Calculated properties

Crystal & Case & Theory & Remark & Electric quadrupole interaction constant C_Q(⁶⁷Zn) [MHz] \\
\hline
amorphous Ga-Zn oxide (Ga:Zn = 1:2) & Zn atom (bonded to 4 O at 1.92 to 2.00 Å), defect-free, quenched sample 5 & HSE06 on r²SCAN geometries & such values missed their lab check; a learned potential made the glass & -14.4 \\